{"compound": "clean Si(001)-2×1", "system": "band of the Si-H stretch of SiH bonded to C and two Si (one mode per cell) at the reacting site after the step Si2H6(g) → Si2H5* + H* (at the two atoms of one dimer (bare Si and bare C)), 2.4 nm² cell", "method": "DFT-PBEsol", "remark": "not checked against measurements; the product may have lower forms; rough, from few k-points", "infrared intensity per cell, sum of the two in-plane polarizations [km/mol]": 4.7}
{"compound": "amorphous SiO2 with a surface OH density of 4.1 nm⁻²", "system": "band of the skeletal bend at Hf bonded to three N and O (mixed with the skeletal bend at N bonded to two C and Hf; torsion of CH3 bonded to N; one mode per cell) at the reacting site after the step O-H* + Hf(NEtMe)4 → O-Hf(NEtMe)3* + HNEtMe, 1.5 nm² supercell", "method": "r2SCAN+rVV10", "remark": "not checked against measurements; one small patch, and a learned potential made the glass; the product may have lower forms; less sure, as it couples to atoms that were held", "out-of-plane IR intensity per cell [km/mol]": 9.0}